{"compound": "Y₂Ni₂O₇", "space_group": "Fd3̄m", "method": "r2SCAN+U", "bulk modulus [GPa]": 207}
{"compound": "SnSb₄As₃", "space_group": "P3̄m1", "method": "r2SCAN", "bulk modulus [GPa]": 30}
{"compound": "scheelite-type CaZnF₄", "method": "r2SCAN", "bulk modulus [GPa]": 78}
{"compound": "Li₂V₃Se₄", "space_group": "P3̄m1", "method": "r2SCAN", "bulk modulus [GPa]": 66}
{"compound": "CdHfS₃", "space_group": "R3̄", "method": "r2SCAN", "bulk modulus [GPa]": 80}
{"compound": "La₂NiGe₆", "space_group": "Cmce", "method": "r2SCAN", "bulk modulus [GPa]": 87}
{"compound": "Dy₃ScAlS₇", "space_group": "P6₃", "method": "r2SCAN+rVV10", "bulk modulus [GPa]": 62}
{"compound": "LiMg6ScO8", "space_group": "Fm-3m", "method": "r2SCAN+rVV10", "bulk modulus [GPa]": 157}
{"compound": "Ti4VC4", "space_group": "I4/m", "method": "r2SCAN", "bulk modulus [GPa]": 214}
{"compound": "Pd₂P₃S", "space_group": "Pbcn", "method": "r2SCAN+rVV10", "bulk modulus [GPa]": 91}
{"compound": "BaWSiN₄", "space_group": "P6₃", "method": "r2SCAN", "bulk modulus [GPa]": 88}
{"compound": "K₂PrSbS₄", "space_group": "P2₁", "method": "r2SCAN+rVV10", "bulk modulus [GPa]": 32}